Computed values

Si(OH)2F–OSiH3 + H2O (aqueous Si–O cleavage assisted by H3PO4, SiO2 cluster model), plus 3 explicit H2O, etchant conc. 1 M, proceeding associatively; B3LYP-D4/C-PCM (remark: this method missed its lab check); Gibbs free energy increase at 25 °C between the two points that define the ωB97M-V barrier: 51.9 kJ mol⁻¹
aqueous SiH2(OH)-SnH3 + HF2⁻ reaction (Si–Sn cleavage, SiGeSn cluster model), reactants plus 3 explicit H2O, etchant conc. 1 M, direct non-adduct route; B3LYP-D4/C-PCM (remark: this method missed its lab check); Gibbs free energy increase at 25 °C between the two points that define the ωB97M-V barrier: 61.7 kJ mol⁻¹
oxidation by aqueous peracetic acid (PAA) of the Ge–Ge bond in germanium modeled as a GeH2(OH)–GeH3 cluster, multistep oxidation in 1 M etchant with 3 extra explicit solvent waters; B3LYP-D4/C-PCM (remark: this method missed its lab check; B3LYP-D4 and ωB97M-V disagree, so the saddle may be misplaced; ωB97M-V's barriers for Ge and SiGe are far above those from measured etch rates); Gibbs free energy increase at 25 °C between the two points that define the ωB97M-V barrier: 78.9 kJ mol⁻¹
the aqueous cleavage of the Si-O bond of SiF3-OH by acid hydrolysis with H3O⁺, 3 further explicit waters, etchant at 1 mol/L, associative path; B3LYP-D4/C-PCM (remark: this method missed its lab check; probably too high, as the hydronium must stay beside the bond); Gibbs free energy increase at 25 °C between the two points that define the ωB97M-V barrier: 61.4 kJ mol⁻¹
the aqueous cleavage of the Hf-O bond of HfF3-OSi(OH)3 (a cluster model of a silicate of Hf) by acid hydrolysis with H3O⁺, 3 further explicit waters, etchant at 1 mol/L, hydrolysis; B3LYP-D4/C-PCM (remark: this method missed its lab check; the metal has fewer neighbors than in many solids, so may react far more easily than its film; the metal may hold too few waters; ωB97M-V's barriers on metals are below measured ones; forms with a further bridge, which can be much lower, were left out); Gibbs free energy increase at 25 °C between the two points that define the ωB97M-V barrier: 43.6 kJ mol⁻¹
aqueous cleavage of the Si-O bond of Si(OH)3-OAl(OH)3⁻ (a cluster model of a silicate of Al) by HF with H3O⁺, associative mechanism, 3 additional explicit waters, preformed etchant complex at 1 mol/L; B3LYP-D4/C-PCM (remark: this method missed its lab check; the metal has fewer neighbors than in many solids, so may react far more easily than its film; the metal may hold too few waters; forms with a further bridge, which can be much lower, were left out); Gibbs free energy increase at 25 °C between the two points that define the ωB97M-V barrier: 66.2 kJ mol⁻¹
aqueous Si(GeH3)(OH)2-GeH3 + OH⁻ reaction (Si–Ge cleavage, SiGe cluster model), plus 3 explicit H2O, etchant conc. 1 M, proceeding associatively; B3LYP-D4/C-PCM (remark: this method missed its lab check; ωB97M-V's barriers for Ge and SiGe are far above those from measured etch rates); Gibbs free energy increase at 25 °C between the two points that define the ωB97M-V barrier: 64.0 kJ mol⁻¹
aqueous cleavage of the Si-As bond of SiH2(OH)-AsH2 (a cluster model of arsenic-doped silicon) by F⁻, plus 3 explicit H2O, etchant conc. 1 M, proceeding associatively; B3LYP-D4/C-PCM (remark: this method missed its lab check); Gibbs free energy increase at 25 °C between the two points that define the ωB97M-V barrier: 57.0 kJ mol⁻¹
the aqueous cleavage of the Si-Si bond of SiH3-SiH3 (a cluster model of silicon) by water (helped by H3PO4), 3 further explicit waters, etchant at 1 mol/L, direct path with no adduct; B3LYP-D4/C-PCM (remark: this method missed its lab check); Gibbs free energy increase at 25 °C between the two points that define the ωB97M-V barrier: 158.3 kJ mol⁻¹
aqueous Ge(SiH3)(OH)2-SiH3 + HF2⁻ reaction (Ge–Si cleavage, SiGe cluster model), no further explicit waters, etchant at 1 mol/L, associative path; B3LYP-D4/C-PCM (remark: this method missed its lab check; with so few waters the separated reactants lie too high, so the etchant seems too reactive; ωB97M-V's barriers for Ge and SiGe are far above those from measured etch rates); Gibbs free energy increase at 25 °C between the two points that define the ωB97M-V barrier: 138.8 kJ mol⁻¹
aqueous Ge(SiH3)F2-SiH3 + OH⁻ reaction (Ge–Si cleavage, SiGe cluster model), plus 3 explicit H2O, etchant conc. 1 M, proceeding associatively; B3LYP-D4/C-PCM (remark: this method missed its lab check; ωB97M-V's barriers for Ge and SiGe are far above those from measured etch rates); Gibbs free energy increase at 25 °C between the two points that define the ωB97M-V barrier: 123.4 kJ mol⁻¹
aqueous Si(OH)3-OSi(OH)3 + F⁻ reaction (Si–O cleavage, SiO2 cluster model), no further explicit waters, etchant at 1 mol/L, associative path; B3LYP-D4/C-PCM (remark: this method missed its lab check; with so few waters the separated reactants lie too high, so the etchant seems too reactive); Gibbs free energy increase at 25 °C between the two points that define the ωB97M-V barrier: 57.5 kJ mol⁻¹
aqueous cleavage of the Si-O bond of Si(OPO(OH)2)(OSiH3)2-OSiH3 (a cluster model of SiO2) by OH⁻, plus 3 explicit H2O, etchant conc. 1 M, proceeding associatively; B3LYP-D4/C-PCM (remark: this method missed its lab check); Gibbs free energy increase at 25 °C between the two points that define the ωB97M-V barrier: 58.8 kJ mol⁻¹
aqueous cleavage of the Si-O bond of Si(CH2SiH3)(OH)2-OSiH3 (a cluster model of a low-k film or a silane's monolayer) by water, model with 3 extra explicit waters, reacting associatively in pure water; B3LYP-D4/C-PCM (remark: this method missed its lab check); Gibbs free energy increase at 25 °C between the two points that define the ωB97M-V barrier: 107.8 kJ mol⁻¹
aqueous cleavage of the B-O bond of [B(OH)2F-OSiH3]⁻ (a cluster model of borosilicate glass) by water (helped by H3PO4), dissociative reaction path, 1 M etchant, 3 added explicit waters; B3LYP-D4/C-PCM (remark: this method missed its lab check); Gibbs free energy increase at 25 °C between the two points that define the ωB97M-V barrier: 31.5 kJ mol⁻¹
aqueous cleavage of the Si-O bond of Si(OH)-O at a corner of the prism Si6O9, on the edge between its two triangles, whose other corners bear H (a cluster model of SiO2) by acid hydrolysis with H3O⁺, plus 3 explicit H2O, etchant conc. 1 M, proceeding associatively; B3LYP-D4/C-PCM (remark: this method missed its lab check; probably too high, as the hydronium must stay beside the bond); Gibbs free energy increase at 25 °C between the two points that define the ωB97M-V barrier: 101.8 kJ mol⁻¹
Si-N bond breaking by aqueous N(CH3)4⁺/OH⁻ etchant in the Si nitride model cluster Si(NH2)3-NHSiH3, associative mechanism, 3 additional explicit waters, preformed etchant complex at 1 mol/L; B3LYP-D4/C-PCM (remark: this method missed its lab check; ωB97M-V's Si-N barriers are far below those from measured etch rates); Gibbs free energy increase at 25 °C between the two points that define the ωB97M-V barrier: 75.1 kJ mol⁻¹
aqueous cleavage of the Si-Si bond of SiH(OH)-SiH2 in the ring SiH(OH)(SiH2)4 (a cluster model of amorphous silicon) by water, in neat water with 3 additional explicit waters, direct route without adduct formation; B3LYP-D4/C-PCM (remark: this method missed its lab check); Gibbs free energy increase at 25 °C between the two points that define the ωB97M-V barrier: 99.4 kJ mol⁻¹
aqueous cleavage of the Ge-Ge bond of Ge(OGeH3)3-GeH3 (a cluster model of germanium under its native oxide) by water, model with 3 extra explicit waters, reacting associatively in pure water; B3LYP-D4/C-PCM (remark: this method missed its lab check; ωB97M-V's barriers for Ge and SiGe are far above those from measured etch rates); Gibbs free energy increase at 25 °C between the two points that define the ωB97M-V barrier: 160.9 kJ mol⁻¹
Si–O scission in SiH3-OH by HF(aq), plus 3 explicit H2O, etchant conc. 1 M, proceeding associatively; B3LYP-D4/C-PCM (remark: this method missed its lab check); Gibbs free energy increase at 25 °C between the two points that define the ωB97M-V barrier: 56.6 kJ mol⁻¹
aqueous ScF2(H2O)-OSc(OH)2(H2O) + F⁻ reaction (Sc–O cleavage, Sc2O3 cluster model), 1 M etchant, 3 more waters treated explicitly, bond from the metal to the incoming group forms first; B3LYP-D4/C-PCM (remark: this method missed its lab check; the metal has fewer neighbors than in many solids, so may react far more easily than its film; the metal may hold too few waters; ωB97M-V's barriers on metals are below measured ones; forms with a further bridge, which can be much lower, were left out); Gibbs free energy increase at 25 °C between the two points that define the ωB97M-V barrier: 49.3 kJ mol⁻¹
the aqueous cleavage of the Si-N bond of SiH-NH at a corner of the cage Si4(NH)6, whose other corners bear H (a cluster model of silicon nitride) by HF2⁻, 3 further explicit waters, etchant at 1 mol/L, associative path; B3LYP-D4/C-PCM (remark: this method missed its lab check; ωB97M-V's Si-N barriers are far below those from measured etch rates); Gibbs free energy increase at 25 °C between the two points that define the ωB97M-V barrier: 24.8 kJ mol⁻¹
the aqueous oxidation of the Si-H bond of Si(GeH3)(OH)2-H (a cluster model of SiGe) by H2O2, 3 further explicit waters, etchant at 1 mol/L, multistep oxidation; B3LYP-D4/C-PCM (remark: this method missed its lab check); Gibbs free energy increase at 25 °C between the two points that define the ωB97M-V barrier: 102.0 kJ mol⁻¹
aqueous cleavage of the Zn-O bond of Zn(OH)(H2O)2-OIn(OH)2(H2O) (a cluster model of an oxide of In, Ga, Zn or Sn, such as IGZO or ITO) by acid hydrolysis with H3O⁺, hydrolysis reaction, 3 additional explicit waters, etchant concentration 1 mol/L; B3LYP-D4/C-PCM (remark: this method missed its lab check; the metal has fewer neighbors than in many solids, so may react far more easily than its film; the metal may hold too few waters; ωB97M-V's barriers on metals are below measured ones; forms with a further bridge, which can be much lower, were left out); Gibbs free energy increase at 25 °C between the two points that define the ωB97M-V barrier: 27.1 kJ mol⁻¹